1. Zn$_4$SeS$_3$ [P-43m], Al$_{\mathrm{i}}$ center, an ordered alloy, with the pure elements as reservoirs: rev-vdW-DF2 with HSE06 band edges (remark: a lower state may be missing; the guest may have taken a host atom's site; not checked against measurements) formation energy with Fermi level in mid gap 2.49 eV, most stable charge with Fermi level in mid gap 1 e
2. bare Mo(110), N atom (bonded to 2 C and Hf) of intact adsorbed Hf(NEtMe)4, coverage 0.65 per nm²: PBEsol ΔSCF on r2SCAN+rVV10 geometries (remark: its lab check passed, but had no case like this; the hole is probably overscreened in this small cell; a charge-transfer final state, so the main line may lie higher) core-level N 1s binding energy (from the Fermi level, calibrated to one measured line) 398.30 eV
3. H$_2$O on CH$_2$CHCH$_2$-precovered Ir(111) (2.9 CH$_2$CHCH$_2$/nm²), 1.03 nm² cell: RPBE//rev-vdW-DF2 (remark: the same calculation in rev-vdW-DF2 missed its lab check on clean surfaces; it binds differently on the clean surface) change in adsorption energy from the clean surface (positive if weaker) 0.15 eV
4. clean AlN(10-10) surface, ordered monolayer of the alcohol C8H18O (R-OH → RO* + H*, R = octyl, H* on a surface anion): BEEF-vdW on rev-vdW-DF2 geometries (remark: this kind of calculation missed its lab check) packing density with the lowest energy per molecule (out of 2.59, 3.24 and 4.32) 3.24 molecules/nm²
5. N on C's site near the interface of SiO2 on the polar faces of 4H-SiC, 1.5 Å into the 4H-SiC from interface 1, the Si face, (0001), of 4H-SiC against SiO2, at a site bonded to 4 Si: hybrid DFT (HSE06) (remark: one site in one model) net spin moment (charge state 0) 1 μB, length of the N atom's shortest bond, to Si (charge state 0) 1.775 Å, intrinsic atomic orbital (IAO) charge of the N atom (charge state 0) -1.03 e, largest Hirshfeld spin of one atom, on Si (charge state 0) 0.49 μB
6. Ta [Im-3m], Sn on Ta's site at the 1/2⟨111⟩ 71° mixed dislocation, Burgers vector 1/2⟨111⟩, line along ⟨111⟩, glide plane (110), one defect per 8.5 Å of line: DFT-PBEsol (remark: the same calculation in r2SCAN missed its lab check) binding energy to the dislocation (positive if they attract) 0.12 eV
7. perovskite superlattice with SrTiO$_3$ and CaTiO$_3$ layered parallel to the (110) plane, 2 and 2 cation planes in turn, stress-free, space group P-1, pseudocubic axes a ≤ b: DFT (LDA) (remark: not checked against measurements) lattice constant a 3.804 Å, lattice constant b 3.816 Å, lattice constant c 3.820 Å, volume per formula unit 55.46 Å³, mean bond angle at the anions that join octahedra 160.1 degrees, largest deviation of a cell angle from 90° 0.3 degrees
8. shorted capacitor of polar (Pca21) Hf0.5Zr0.5O2 (001) on Ti-ended TiN(111) and under Au(111), 8 cation planes thick, ordered alloy, rock-salt TiN and fcc Au strained to fit the film, abrupt single-domain model, polarization counted from cubic fluorite, polarized toward the top interface, planes counted from the interface that the polarization points away from: r2SCAN+rVV10 (remark: not checked against measurements; an electrode reconstructed) density of states at the Fermi level in cation plane 7 0.0027 per eV per cation, density of states at the Fermi level in cation plane 8 0.061 per eV per cation
9. θ-Al$_2$O$_3$, vacancy-mediated C diffusion on the O sublattice, path: the lowest for long-range travel along one line, charge -2: DFT (r2SCAN) (remark: a rival form or path lies close; not checked against measurements) lowest principal value of the saddle's elastic dipole less the ground state's orientation average (positive if it expands the crystal) -15.2 eV, middle principal value of the saddle's elastic dipole less the ground state's orientation average (positive if it expands the crystal) -3.2 eV, highest principal value of the saddle's elastic dipole less the ground state's orientation average (positive if it expands the crystal) 13.6 eV
10. amorphous In-Ga-Zn oxide (In:Ga:Zn = 2:2:1), O atom (neighbours Ga at 1.79 Å (which has 4 O), In at 2.16 Å (5 O), In at 2.21 Å (5 O)), defect-free, quenched sample 5, 1 eV broadening, energy scale calibrated to ZnO's measured peak: r2SCAN with half a core hole (remark: not checked against measurements; a learned potential made the glass) peak cross-section of the O K-edge absorption (1st of 2 peaks) 1.25 Mb, peak cross-section of the O K-edge absorption (2nd of 2 peaks) 0.92 Mb
11. reaction AlH(CH3)2* → AlH(CH3)* + CH3* on Al-terminated RuAl(100) precovered with 2.5 acac per nm², 1.61 nm² cell, acac: acetylacetonate: rev-vdW-DF2 (remark: this method missed its lab check on clean surfaces' barriers; the layer rearranges into a higher form than its reference, and a lower one may exist; the clean surface's cell may differ in width) energy of the transition state less that on the clean surface, both relative to the gas 0.94 eV
12. hydroxylated rutile SnO$_2$(110) (OH_t 4.7 nm⁻², OH_br 4.7 nm⁻²), surface O atom (bonded to Sn, and to Si of the adsorbate; accepting an H bond from O; level with the adsorbate-free surface's top heavy atom) beside the adsorbed product of the step O-H* + Si2Cl6 → O-Si(SiCl3)Cl2* + HCl (SiCl3 = trichlorosilyl), coverage 0.78 per nm²: r2SCAN+rVV10 (remark: the product may have lower forms) bond length O-Sn 2.03 Å, bond length O-Si (to the adsorbate) 1.60 Å, hydrogen-bond length from H to its acceptor (accepted from O) 2.05 Å
13. non-crystalline In-Ga oxide of metal composition In:Ga = 1:5, Ga atom (bonded to 4 O at 1.80 to 1.85 Å), defect-free, quenched sample 8: LAK on r2SCAN geometries (remark: such values missed their lab check; a learned potential made the glass) quadrupole coupling C_Q of ⁷¹Ga -10.6 MHz
14. bare β-Si3N4(0001), etch step CHF3(g) → CHF (on 1 N) + 2 F (each on 1 Si), with the surface's Si-N parted, and Si-N and Si-N formed (CHF3 breaking its C-F bond), 1.50 nm² cell: rev-vdW-DF2//r2SCAN+rVV10 (remark: not checked against measurements; the surface is metastable, as it has a lower form) activation barrier (from the start of the path) 0.14 eV, transition-state energy (relative to the separated reactants) -0.61 eV, reverse barrier 4.77 eV
15. monoclinic ZrO$_2$ [P2$_1$/c], La$_{\mathrm{Zr}}$–C$_{\mathrm{O}}$ pair, charge 0, spin 1/2, on the O site with 4 Zr at a mean 2.21 Å, about C1 symmetry, nucleus: C with 1 O at 1.39 Å, 3 Zr at 2.15 to 2.54 Å and 1 La at 2.57 Å, part of the defect and with the most spin: r2SCAN on HSE06 geometries (remark: in a test radical the isotropic part was over 25% off the all-electron value) isotropic ¹³C hyperfine coupling a 84.5 MHz, axial ¹³C hyperfine coupling b (A∥ = a + 2b) 55.8 MHz
16. amorphous In-Ga-Zn-O (In:Ga:Zn = 4:1:1), Ga atom (bonded to 5 O; 3.87 Å from the defect) at an O vacancy with one H 4.1 Å away (charge -1; as H on metal; the missing O was bonded to 3 In and 1 Ga; the metals nearest to the vacant site are In at 1.6 Å, In at 1.7 Å, In at 2.5 Å, In at 3.3 Å and In at 3.4 Å): HSE06 on r2SCAN geometries (remark: such values missed their lab check; a learned potential made the glass; it may ionize in a larger cell; metals trap two of the electrons, and in HSE06 such forms are almost never as stable as charge +1) quadrupole coupling C_Q of ⁷¹Ga 14.7 MHz
17. non-crystalline In-Ga oxide of metal composition In:Ga = 1:2, hydroxyl's H at an O vacancy holding two H (charge +2): LAK on r2SCAN geometries (remark: such values missed their lab check, which had only other elements; a learned potential made the glass; some sites aren't minima in HSE06; some sites include a lasting rearrangement of the glass) size of the quadrupole coupling C_Q of ²H (mean over 8 sites) 0.245 MHz, size of the quadrupole coupling C_Q of ²H (lowest of 8 sites) 0.187 MHz, size of the quadrupole coupling C_Q of ²H (highest of 8 sites) 0.283 MHz, scatter (1σ) of the size of the quadrupole coupling C_Q of ²H (over 8 sites) 0.035 MHz
18. N replacing O near the interface of SiO$_2$ on the polar GaN surfaces, 6.0 Å into the amorphous SiO2 from interface 2, the N face, (000-1), of GaN against SiO2, at a site bonded to 2 Si: TASK (remark: one site in one model; a metastable level in HSE06; includes a wider rearrangement of the stack; not converged with the cell's size; the same calculation in HSE06 missed its lab check) transition level above valence band of GaN (+2/+1) 1.10 eV
19. aqueous-phase reaction H$_3$PO$_4$ + Y(OH)$_2$(OHf(OH)$_3$)(H$_2$O) -> P(O)(OH)$_2$(OHf(OH)$_3$) + Y(OH)$_3$(H$_2$O), undissociated molecules at 1 mol/L in pure water, no explicit solvent: ωB97M-V/C-PCM//B3LYP-D4 (remark: checked against only a few measurements) Gibbs energy of reaction at 25 °C 4.9 kJ/mol
20. wurtzite-type ZnO containing La at 8.33% of cation sites and charge-balancing cation vacancies at 4.17% of cation sites, stress-free, one quasi-random Zn42La4O48 cell, uniform polarization reversal through the layered hexagonal structure: HSE06 on r2SCAN+rVV10 geometries (remark: not checked against measurements) switching barrier 131.9 meV per formula unit
21. bare Re(0001), ordered monolayer of the carboxylic acid C19H38O2 (R-COOH → RCOO* + ½ H2, R = octadecyl), 4.36 molecules per nm², 2 per cell: r2SCAN+rVV10 on rev-vdW-DF2 geometries (remark: this kind of calculation missed its lab check; such changes were mostly too negative) change in work function on coating -1.79 eV
22. zinc oxide (ZnO), N$_{\mathrm{O}}$–Li$_{\mathrm{Zn}}$ pair, charge -1, spin 1/2, about C3v symmetry, nucleus: O with 4 Zn at 1.96 to 2.02 Å, 3.07 Å from the atom with the most spin, mean of 3 alike: PBEsol on HSE06 geometries isotropic ¹⁷O hyperfine coupling a -11.9 MHz, axial ¹⁷O hyperfine coupling b (A∥ = a + 2b) -5.52 MHz, quadrupole coupling eQVzz/h of ¹⁷O 0.30 MHz, net spin on the atom (in its Voronoi cell) 0.032 electrons
23. reaction Rh(C2H4)2(acac)* → Rh(CH3C(O)CHC(CH2)O)(C2H4)2* + H* on Rh(111) precovered with 6.4 CH3 per nm², 1.57 nm² cell, acac: acetylacetonate: RPBE//rev-vdW-DF2 (remark: the barrier may be too high, as the path starts above the reactants' lowest state; the reactant is unbound in this method, so this means little) activation barrier from the adsorbed reactant 2.74 eV
24. polar Pca2₁ phase of Hf$_{0.75}$Zr$_{0.25}$O$_2$ with 6.25 cat.% Mg and compensating vacancies on 3.12% of O sites, stress-free, one quasi-random Hf23Zr7Mg2O62 cell: r2SCAN+rVV10 effective coordination number of Mg 5.2, mean bond length of Mg 2.078 Å, effective coordination number of Hf 6.7, mean bond length of Hf 2.129 Å, effective coordination number of Zr 6.4, mean bond length of Zr 2.127 Å